In₂Se [Pnnm] was studied in DFT-HSE06, where its calculated band gap with SOC equals 0.00 eV.